Compound, Symmetry, System, measured, Theory, Remark, Result
ordered W0.5Mo0.5O2, Cm, -, -, PBE+D3(BJ), -, cell volume per atom 11.5 Å^3/atom
alpha-Zn3P2, P42/nmc, -2% uniaxial strain along [110], -, PBE, doubtful: the gap is so narrow that the bands may be inverted, electron effective mass 0.15 m₀
Li5V2F13, C2/m, -, -, r2SCAN, -, magnetization M 0.10 μ_B/atom
NaCl-type indium monotelluride, -, -, InTe (I4/mcm): formation enthalpy -17.2 kcal/mol (298 K), PBE, -, formation enthalpy -0.30 eV/atom